DFT results

According to transition-state theory on r2SCAN+rVV10, Cu/Cu(111), single adatom at an A-type step with alternating Cu and Bi edge atoms (remark: this method missed its lab check on barriers; the adatom is metastable, as it's lower once it enters or rearranges the surface; the added element's arrangement is assumed; the prefactor is assumed, and may be tenfold off) has an interlayer mass-transport rate per path, exchange mechanism, downward, at 25 °C of 44000 s⁻¹, an interlayer mass-transport rate per path, exchange mechanism, downward, at 100 °C of 1.5e+06 s⁻¹, an interlayer mass-transport rate per path, exchange mechanism, downward, at 250 °C of 8.6e+07 s⁻¹ and an interlayer mass-transport rate per path, exchange mechanism, downward, at 400 °C of 8.1e+08 s⁻¹. At the transition-state theory on RPBE with r2SCAN+rVV10's prefactor level, an isolated Ru adatom at a close-packed step edge of Ir(100) (remark: the same calculation in r2SCAN+rVV10 missed its lab check on barriers; functionals disagree on its spin; the prefactor is assumed, and may be tenfold off) shows an interlayer mass-transport rate per path, exchange mechanism, downward, at 25 °C of 1e-07 s⁻¹, an interlayer mass-transport rate per path, exchange mechanism, downward, at 100 °C of 0.00083 s⁻¹, an interlayer mass-transport rate per path, exchange mechanism, downward, at 250 °C of 24 s⁻¹ and an interlayer mass-transport rate per path, exchange mechanism, downward, at 400 °C of 7200 s⁻¹.